First-principles data

## Mn2AsPSe6, sheet
GGA-PBEsol results
highest spin magnetic moment among all atomic sites: 3.642 μ_B

## β-FeB in Pnma, No. 62, +2% biaxial (001) strain at constant perpendicular cell length
MACE-MPA-0 (machine-learned potential) results
energy difference ΔE with respect to the unstrained lattice: 10.71 meV/atom
average of the two in-plane principal stresses (tension taken as positive): 10.32 GPa